When N2O(a) → N2(a) + O(a) on the Pt(111) facet is calculated with rev-vdW-DF2, the N-O separation at the saddle point for the dissociating bond is 1.65 Å, the TS imaginary mode frequency with a frozen slab (absolute value) is 496 cm-1, the net Bader charge of the adsorbate at the transition state is -0.59 e and the ZPVE correction to the forward barrier height is -0.07 eV.